Calculated properties

At the DFT (LDA) level, B2 HfCo [Pm-3m] (remark: not the ground state; doubtful) shows a magnetic moment of 0.00 Bohr magnetons per atom.
According to DFT (r2SCAN), orthorhombic ErScC4 [Pmmm] has a magnetic moment of 0.47 Bohr magnetons per atom.
At the DFT (PBEsol) level, CoZnSiO4 [Imma] shows a magnetic moment of 0.00 Bohr magnetons per atom.
At the revTPSS level, Rh6AgNi [P-6m2] shows a magnetic moment of 0.50 Bohr magnetons per atom.
At the DFT (r2SCAN) level, cubic CrH2 [Fm-3m] (remark: not the ground state) shows a magnetic moment of 1.08 Bohr magnetons per atom.
At the LAK level, CrTaN2 [P4/mmm] (on the lattice of TiTaN2) shows a magnetic moment of 0.69 Bohr magnetons per atom.
At the DFT (r2SCAN) level, hexagonal MoReTe4 [P-6m2] shows a magnetic moment of 0.17 Bohr magnetons per atom.
At the DFT (PBE) level, cubic Mn24Co4Al [I-43m] shows a magnetic moment of 0.00 Bohr magnetons per atom.